Simulation summary

* ordered HgSe0.5Te0.5(11-20) [No. 156], film 6.6 angstroms in thickness: PET-OMAD-S (machine-learned potential) γ_surf 0.14 J m-2
* cadmium(II) sulfide (CdS), slab cut parallel to the (110) plane, thickness ~10 Å, Te replacing the outermost S atoms: PBEsol average nearest-neighbor distance ⟨dNN⟩ 2.535 angstrom, thickness d from the bottommost to the topmost atom 9.414 angstrom, nearest-neighbour distance from a substitution site to the rest of the slab 2.712 angstrom
* Al2 As3 Ga4 P3 [No. 8]: PBE mh* (harmonic average over directions) 0.221 m_e
* ordered GaSe0.5S0.5 [No. 156], free-standing 2D crystal, 2-layer stack: RPBE+D3 ionization potential 5.51 eV
* HgPb2Sn [Cm], (010) surface, 3.4 Å film: r2SCAN electron work function 4.04 eV
* 1T-tin(IV) selenide [No. 164], free-standing 2D crystal, thickness 1 layer: LDA ionization potential 6.12 eV
* ordered W0.5Mo0.5N [No. 25]: PBE cell parameter a 2.869 angstrom, lattice parameter b 2.878 angstrom, cell length c 4.976 angstrom
* Al1 Lu1 Mg1 Y1 [No. 216]: PBEsol density of states within about 0.2 eV of the Fermi energy 0.577 states/eV per atom, ⟨vF⟩ 3.744 10⁵ m/s, shear modulus (VRH average) 37.92 GPa, modulus of elasticity (Hill average) 94.08 GPa, elastic stiffness coefficient c11 82.48 GPa, elastic stiffness coefficient c12 49.41 GPa
* As2 Ga1 In3 P2 [No. 115], Ga-site Sn, 1 out of 4: PBE energy of substitution 0.91 eV
* Si7C [P-43m], P substituting for C, 1 in 4: GFN1-xTB (tight binding) density of states within about 0.4 eV of the Fermi energy 0.146 states/eV per atom
* Be1 C4 S4 Si4 Zn3, free-standing 2D crystal: PBE+D3(BJ) (remark: doubtful) electron work function 3.98 eV
* B27-titanium monoboride(001), film 9.1 angstroms in thickness: PET-OMAD-S (machine-learned potential) γ_surf 3.10 J m-2
* rock-salt sodium bromide(001) [No. 225], film 8.9 angstroms in thickness: PBE+D3 ionization potential 6.36 eV
* NbGeSb [P4/nmm], (100) surface, 5.5 Å film: PBEsol γ_surf 1.72 J m-2
* rhombohedral chromium(III) bromide, free-standing 2D crystal, 2-layer stack: r2SCAN CBM depth below vacuum 4.86 eV
* niobium diarsenide (NbAs2) [No. 12]: PBE minimum interatomic distance 2.486 angstrom